DFT results

Formula, Symmetry, System, Theory, Remark, Calculated VBM–CBM gap [eV], measured
Y2GaAlN4, P2/m, -, GW (G0W0 from PBE), -, 1.77, -
Pt4Na7Sb, R3m, on the lattice of Pt4Bi7Sb, DFT (LDA), -, 0.00, -
rock-salt RbCl, "Fm-3m, cubic", -, HSE06@PBE, -, 6.23, band gap 8.3 eV
vacancy-ordered double perovskite Cs2SnBr6, -, -, GW (G0W0 from PBE), -, 3.22, -
Mn3AuZn2, Cmmm, "+1.6% uniaxial strain along [001], other dimensions held", WC, -, 0.00, -
CdZnAsCl, R3m, -, PBEsol+D3(BJ), -, 0.00, -
GaP, "R-3m, rhombohedral", -0.75% (0001) biaxial strain, DFT-PBEsol, -, 0.60, GaP (F-43m): band gap 2.3 eV (p-type)
SrZr3O6, "R32, rhombohedral", -, revPBE, doubtful: the gap is so narrow that the bands may be crossed or inverted, 0.03, -
AlN, F-43m, -, GW (G0W0 from PBE), -, 4.74, "band gap 5.4 eV (zincblende, 0 K)"
PbZnTe2, "R3m, rhombohedral", -, HSE06@PBE, -, 0.74, -
WMoSi4, "Cmme, orthorhombic", +2% (010) biaxial strain, WC, -, 0.00, -
Rb4GaVF12, "P-3m1, trigonal", "uniaxial ε_[0001] = +3%, ε⊥ = 0", DFT-PBE, -, 1.22, -
Pb2SSe, -, ultrathin sheet, WC, -, 1.22, -
InScO3, "P63/mmc, hexagonal", -, GW (G0W0 from PBE), -, 3.59, -
CuPt-ordered InGaSb2, R3m, "+2.4% biaxial strain in the (0001) plane, other dimensions held", DFT (LDA), -, 0.00, "unstrained Ga0.5In0.5Sb (alloy, F-43m): band gap 0.34 eV"
PbSeO3, -, "sheet, +1.5% biaxial strain in its plane", DFT (LDA), -, 3.58, -